Calculated properties

Au1 La2 O1 P2(110) surface (space group C2/m), slab thickness = 8.0 Å
functional: r2SCAN+D3(BJ)
calculated band gap: 0.5 eV

Pt8 Se7 Te1 (space group R3m)
functional: r2SCAN+D3(BJ)
calculated band gap: 0.0 eV

NiAs-type AlP(10-10) surface (space group P6_3/mmc), slab thickness = 9.3 Å
functional: hybrid DFT (HSE06)
calculated band gap: 0.0 eV
measured: bulk AlP (F-43m): band gap 2.45 eV (300 K)

Pd1 Rb2 Se2(100) surface (space group Immm), slab thickness = 3.8 Å
functional: DFT (r2SCAN)
calculated band gap: 0.0 eV

Hg3 O8 Sr4 Zn1 (space group R-3m)
functional: SG4
calculated band gap: 2.3 eV

S1 Se1 Te1 Y2 (space group Cm)
functional: HSE06+D3(BJ)
calculated band gap: 2.2 eV

S2 Zr1(001) surface (space group Fd-3m), slab thickness = 12.9 Å
functional: hybrid DFT (HSE06)
calculated band gap: 1.3 eV
measured: bulk S2 Zr1 (C6, P-3m1): band gap 1.68 eV (indirect)

In1 Ta3(110) surface (space group P4/mmm), slab thickness = 12.1 Å
functional: hybrid DFT (HSE06)
calculated band gap: 0.0 eV

As2 Zn1(001) surface (space group P4_32_12), slab thickness = 14.5 Å
functional: DFT (PBEsol)
calculated band gap: 1.1 eV
measured: bulk As2 Zn1 (P21/c): band gap 0.9 eV (298 K)

Br3 Cl1 Cs2 Yb1 (space group Immm)
functional: DFT (PBEsol)
remark: 4f levels left out
calculated band gap: 4.5 eV

Cr1 Pt5, slab cut parallel to the (010) plane, thickness ~12 Å, Ni replacing the outermost Pt atoms
functional: DFT (PBEsol)
calculated band gap: 0.0 eV

Ag1 Rh2 Sr6 (space group P-31m)
functional: BEEF-vdW
calculated band gap: 0.0 eV

NaSr3PbB3N6 (space group R-3m)
functional: hybrid DFT (HSE06)
calculated band gap: 2.5 eV

Ga2 N4 Sn1 Zn1 (space group Pmm2)
functional: GAM
calculated band gap: 0.0 eV

TiNiGe, (110) film, about 8 Å thick (on the ordered crystal's own axes), with Si for the outermost Ge
functional: HSE12s
calculated band gap: 0.4 eV

Cu1 La2 Ni1 Pd1(010) surface (space group P2_1/m), slab thickness = 14.5 Å
functional: HSEsol
calculated band gap: 0.0 eV

CoAlCl6 (space group C2), sheet, 1 layer
functional: hybrid DFT (HSE06)
calculated band gap: 3.6 eV

Ca2 Ir1 Zn6 (space group P-3m1)
functional: DFT (PBEsol)
calculated band gap: 0.0 eV

Al1 N1 Ti3 (space group R-3m)
functional: DFT (LDA)
calculated band gap: 0.0 eV

Sc3 Sn2 Zr3 (space group Fmmm)
functional: PBEsol+SOC
calculated band gap: 0.0 eV

Al1 C4 Nb2 Ti1(010) surface (space group C2/m), slab thickness = 6.2 Å
functional: HSE12s
calculated band gap: 0.0 eV

ZnVO3 (space group Cmcm), (010) surface, 5.1 Å film
functional: HSEsol
calculated band gap: 2.9 eV

Ba1 Ge1 Ni1, slab cut parallel to the (001) plane, ~8 Å thick, indexed on the ordered crystal's axes, outermost Ge replaced by Si
functional: hybrid DFT (HSE06)
calculated band gap: 0.0 eV

Pd3 S8 V2 (space group P-3m1), nanosheet, number of layers: 2
functional: GW (G₀W₀@r2SCAN)
calculated band gap: 2.9 eV